Q: What does BLYP give for LaHS2 (110) in P21/m (10.1 Å film)?
A: The EA is 1.5 eV.

Q: What does PET-MAD-S 1.6 (machine-learned potential) give for RbCl2 in P-1?
A: The atomic volume is 36 Å³/atom.

Task: estimate the GGA-PBEsol result for Ti3Nb3Ta2C6 in Pm.
Answer: atomic volume 12 Å³/atom

Task: estimate the GGA-PBEsol result for Mg3YSc3 (0001) in P63/m (7.8 Å film).
Answer: WF 3.7 eV